- NbMoReWS8 [Pmm2]: r2SCAN+rVV10 density of states within about 0.4 eV of the Fermi level 0.331 states/eV per atom
- PtPdSi2 [Pm]: SCAN density of states within about 0.4 eV of the Fermi level 0.252 states/eV per atom
- Li2Zn2GaSb (lithium zinc gallium antimonide) [No. 6]: r2SCAN+rVV10 density of states within about 0.4 eV of the Fermi level 0.163 states/eV per atom
- HfMoN2 (hafnium molybdenum nitride) [No. 174], +2% uniaxial strain along [0001]: PBEsol density of states within about 0.4 eV of the Fermi level 0.201 states/eV per atom, energy relative to the unstrained cell 7.285 meV/atom, uniaxial stress, positive in tension 10.21 GPa